Q: What does HSE give for trigonal CdTa2O6 (P-31m)?
A: The theoretical least direct gap is 5.05 eV, the theoretical band gap with spin-orbit coupling is 5.04 eV, the density is 8.18 g/cm³ and the energy above competing phases is 22 meV/atom.